First-principles data

the gas-phase dissociative ionization e⁻ + IrCp(chd) → IrCp + chd⁺ + 2 e⁻ (chd: 1,3-cyclohexadiene) was studied in B2GP-PLYP-D3(BJ)//ωB97X-D3(BJ) (remark: not checked against measurements), where its thermochemical threshold energy at 0 K equals 13.21 eV.
Within r2SCAN-D4//ωB97X-D3(BJ), the gas-phase dissociative ionization e⁻ + ZnEt(NEt2) → ZnEt + NEt2⁺ (rearranged) + 2 e⁻ (remark: not checked against measurements) is found to have a thermochemical threshold energy at 0 K of 8.08 eV.
dissociative electron capture by gaseous ReO<sub>2</sub>H to give Re(O)H + O⁻ was studied in r2SCAN-D4//ωB97X-D3(BJ) (remark: not checked against measurements; a ground state's spin is unsure), where its thermochemical threshold energy at 0 K equals 5.59 eV.
the gas-phase dissociative ionization e⁻ + V(NH2)2 → V(NH2)⁺ + NH2 + 2 e⁻ was studied in PBE0-D3(BJ)//ωB97X-D3(BJ) (remark: not checked against measurements), where its thermochemical threshold energy at 0 K equals 10.22 eV.
the gas-phase dissociative electron attachment e⁻ + CuCl(py) → Cu(py) + Cl⁻ (py: pyridine) was studied in ωB97M-V//ωB97X-D3(BJ) (remark: not checked against measurements), where its thermochemical threshold energy at 0 K equals 1.48 eV.
Within CCSD(T)//ωB97X-D3(BJ), the electron-impact fragmentation of MgFCl gas into the cation MgCl⁺ and the atomic anion F⁻ (remark: not checked against measurements) is found to have a thermochemical threshold energy at 0 K of 10.40 eV.
Within r2SCAN-D4//ωB97X-D3(BJ), dissociative electron capture by gaseous SiCl(OH) to give Si(OH) + Cl⁻ (remark: not checked against measurements) is found to have a thermochemical threshold energy at 0 K of 1.05 eV.
the gas-phase ion-pair formation e⁻ + NiOF → NiO⁺ + F⁻ + e⁻ was studied in CCSD(T)//ωB97X-D3(BJ) (remark: not checked against measurements; some of this molecule's thresholds have a large triples correction), where its thermochemical threshold energy at 0 K equals 10.41 eV.